Q: What does r2SCAN+rVV10 give for the (111̄) face of Cs₂SiSe₂S (C2/m)?
A: The ionization potential (IP) is 4.17 eV.